Computed values

At the level of a mean-field microkinetic model on rev-vdW-DF2 (worse than guessing on published processes), thermal ALD of Ru on Ru(0001) from Ru(acac)2(CO)2, then HCHO (doses: 10 Pa for 2 s then 100 Pa for 10 s, with 5 s purges, acac: acetylacetonate) (remark: this model missed its lab check; the model has no sink for the precursor's carbon, so any that stays limits growth; self-limited growth, with solid C favoured) shows a net Ru growth per cycle at 400 °C of 0.52 atoms/nm².